Formula, Space group, Case, Theory, Longitudinal modulus CL as entered in AMSET [GPa]
GaGe2SbTe6, "R3, No. 146", "temperature: 600, bands: hse06, carriers: electrons, doping: 19", strained cells' stresses (r2SCAN+rVV10), 47